DFT results

CsSr2Bi [R-3m] | r²SCAN+rVV10 | calculated bandgap energy 0.00 eV
HgHfF6 [R-3] | DD-r²SCANH with spin-orbit coupling | calculated bandgap energy 8.48 eV
LiInTi2O6 [R32, no. 155] | r²SCAN | calculated bandgap energy 2.79 eV
Ti6Ta2CN7 [R-3m, no. 166] | r²SCAN | calculated bandgap energy 0.00 eV
Ba2Pr3As4Br [R-3m, no. 166] | HSE06 (remark: 4f levels left out) | calculated bandgap energy 0.19 eV
Te2Se [C2, no. 5] | HSE06 | calculated bandgap energy 0.87 eV
strontium gallate [Pmmn, no. 59] | HSE06 | calculated bandgap energy 4.76 eV; vs measured: SrGa2O4 (phase not stated): optical gap 4.7 eV (optical absorption)
HfTaN3 [Pnma, no. 62] | HSE06+D3 | calculated bandgap energy 0.00 eV
Zn4OS3 [P-43m, no. 215] | HSE06 | calculated bandgap energy 2.29 eV
monocalcium aluminate [P2_1/m, no. 11] | DD-RSH-CAM | calculated bandgap energy 8.80 eV
K2CdSnTe4 [I-42m] | HSE06 | calculated bandgap energy 1.38 eV
PZT 50/50 [R3m, no. 160] | HSE06 | calculated bandgap energy 3.90 eV
Y4Rh3PtSbTe3 [R3m] | HSE06 | calculated bandgap energy 0.64 eV
Tl3LaS3 [R-3, no. 148] | r²SCAN+rVV10 | calculated bandgap energy 1.77 eV
SnAs2Te4 [R-3m, no. 166] | HSE06+D3 | calculated bandgap energy 0.27 eV
Te4Se [P3_121, no. 152] | HSE06 | calculated bandgap energy 0.79 eV
yttrium titanium tantalate [Pna2_1, no. 33] | G0W0 with spin-orbit coupling | calculated bandgap energy 5.16 eV
NaCaTmS3 [C2/m, no. 12] | HSE06 (remark: 4f levels left out) | calculated bandgap energy 3.28 eV
UMoO6 [P4/nmm] | r²SCAN | calculated bandgap energy 2.68 eV
SrTa2N4 [P63] | HSE06 | calculated bandgap energy 3.78 eV
RbWSbO6 [P4122] | r²SCAN | calculated bandgap energy 3.11 eV
ottemannite tin sesquisulfide | HSE06 | calculated bandgap energy 1.24 eV; vs measured: band gap 1.1 eV
Ti3SiN2 [P6_3/mmc, no. 194] | r²SCAN | calculated bandgap energy 0.00 eV
PbVO3 [P4mm] | r²SCAN+U | calculated bandgap energy 1.70 eV
Cs2MoSiN4 [F-43m, no. 216] | HSE06 | calculated bandgap energy 3.03 eV
Li2VHO2 [P-3m1] | HSE06 | calculated bandgap energy 2.51 eV
Nd7ThB48 [Pm-3m] | r²SCAN (remark: 4f levels left out) | calculated bandgap energy 0.00 eV
Zn2AuGaTe4 [I-42m, no. 121] | HSE06 | calculated bandgap energy 1.32 eV
GdAu3O6 [I4_1/a, no. 88] | HSE06 | calculated bandgap energy 3.01 eV
carbon dioxide-III | HSE06 | calculated bandgap energy 8.27 eV
LiAl(CN2)2 [Pbcn] | HSEsol | calculated bandgap energy 4.82 eV
Ti10O13N3 [Cm] | r²SCAN | calculated bandgap energy 0.00 eV